Calculated properties

LiFeSn2O6 (C2/c), (001) surface, 5.5 Å film
functional: PBEsol
remark: not the ground state
ionization potential: 6.13 eV

rhombohedral ZnPS$_3$ (No. 148), 2D sheet, 4 ML
functional: r2SCAN+rVV10
ionization potential: 6.35 eV

monoclinic magnesium molybdate (No. 15), 2D sheet, 1L
functional: r2SCAN+D3(BJ)
ionization potential: 8.43 eV

alpha-RuP4 (P21/c), (010) surface, 9.3 Å film
functional: PBEsol
ionization potential: 5.18 eV

GaAlSe3 (Cmc21), sheet, 1 layer
functional: r2SCAN+D4
ionization potential: 6.44 eV

IrAsTe (P213), (001) surface, 9.2 Å film
functional: BLYP
ionization potential: 4.41 eV

titanium diselenide, (001) slab, ~8 Å thick
functional: HSE06
ionization potential: 5.70 eV

GeI2 (P-3m1), sheet, 4 layers
functional: r2SCAN+rVV10
ionization potential: 5.91 eV

triclinic Cu$_3$Nb$_2$O$_8$(001) surface (No. 2), d$_{slab}$ = 11.5 Å
functional: r2SCAN
remark: not the ground state
ionization potential: 7.55 eV

Pb6STe5 (P-3m1), (10-10) surface, 11.7 Å film
functional: HISS+SOC
ionization potential: 4.98 eV

monoclinic InSb$_3$Se$_6$(010) surface (No. 11), d$_{slab}$ = 8.2 Å
functional: r2SCAN
ionization potential: 5.30 eV

monoclinic Mn$_2$Ag$_2$AlS$_6$(010) surface (No. 12), d$_{slab}$ = 10.1 Å
functional: HSE06
ionization potential: 5.86 eV

Cd2P3I (C2/c), (010) surface, 9.3 Å film
functional: HSEsol
ionization potential: 4.85 eV

RhBiSe (P213), (001) surface, 9.4 Å film
functional: HSE06
ionization potential: 4.84 eV

rhombohedral ordered ZnS$_{0.25}$Se$_{0.5}$Te$_{0.25}$(11$\bar{2}$0) surface (No. 160), d$_{slab}$ = 6.0 Å
functional: rev-vdW-DF2
ionization potential: 5.72 eV

Hg2InSe (C2/m), (110) surface, 7.8 Å film
functional: r2SCAN
ionization potential: 4.83 eV

monoclinic ordered Ga$_{0.4}$Al$_{0.6}$As$_{0.2}$Sb$_{0.8}$(010) surface (No. 8), d$_{slab}$ = 4.3 Å
functional: r2SCAN+D3(BJ)-ATM
ionization potential: 5.33 eV

tetragonal Cs$_2$TeI$_4$(101) surface (No. 139), d$_{slab}$ = 19.3 Å
functional: PBEsol+D3(BJ)
ionization potential: 4.86 eV

monoclinic ordered Sn$_{0.5}$Ge$_{0.5}$Te(010) surface (No. 8), d$_{slab}$ = 4.3 Å
functional: PBEsol
ionization potential: 4.44 eV

tetragonal ordered Cd$_{0.8}$Zn$_{0.2}$Te(100) surface (No. 82), d$_{slab}$ = 5.1 Å
functional: PBEsol
ionization potential: 5.36 eV

tetragonal scheelite bismuth orthovanadate(101) surface (No. 88), d$_{slab}$ = 14.0 Å
functional: HISS
ionization potential: 7.25 eV

monoclinic BaN$_3$Cl(010) surface (No. 11), d$_{slab}$ = 4.4 Å
functional: BEEF-vdW
ionization potential: 6.77 eV

ordered MoTe$_{1.5}$Se$_{0.5}$, 2D sheet
functional: LDA
remark: doubtful
ionization potential: 5.11 eV

Ga$_6$Te$_5$Se, point defect Hg$_\text{Ga}$ (site 2 of 6) in a sheet, 1 of 18 replaced
functional: mBEEF
remark: doubtful
ionization potential: 5.40 eV